1. VSn2NbS8 (P2/m): PBEsol+DMFT largest screened d-shell local moment in the paramagnetic phase 1.693 Bohr magnetons, maximum instantaneous local moment of a d shell 2.248 Bohr magnetons
2. TiPtSe2Te2 (Cm): PBEsol+DMFT largest screened d-shell local moment in the paramagnetic phase 0.000 Bohr magnetons, maximum instantaneous local moment of a d shell 1.524 Bohr magnetons, mass enhancement factor 1.015
3. FeAsO4 (C2), neutral As-on-Fe antisite, 24-atom cell: PBEsol+DMFT largest screened d-shell local moment in the paramagnetic phase 4.681 Bohr magnetons, maximum instantaneous local moment of a d shell 4.711 Bohr magnetons
4. Rh2NiSn (Fm-3m): PBEsol+DMFT largest screened d-shell local moment in the paramagnetic phase 0.742 Bohr magnetons, maximum instantaneous local moment of a d shell 1.152 Bohr magnetons
5. Co5NiS8 (F-43m): PBEsol+DMFT largest screened d-shell local moment in the paramagnetic phase 0.459 Bohr magnetons, maximum instantaneous local moment of a d shell 1.558 Bohr magnetons
6. TaFePt2 (I4/mmm), (100) surface, 7.7 Å film: PBEsol+DMFT largest screened d-shell local moment in the paramagnetic phase 2.670 Bohr magnetons, maximum instantaneous local moment of a d shell 2.820 Bohr magnetons
7. spinel Mg2VO4, Au_V, 1 out of 4: PBEsol+DMFT largest screened d-shell local moment in the paramagnetic phase 1.854 Bohr magnetons, maximum instantaneous local moment of a d shell 2.200 Bohr magnetons
8. ordered Cs2K0.5Li0.5FeF6 (R-3m), Ti_Fe, 1 out of 4: PBEsol+DMFT largest screened d-shell local moment in the paramagnetic phase 4.838 Bohr magnetons, maximum instantaneous local moment of a d shell 4.853 Bohr magnetons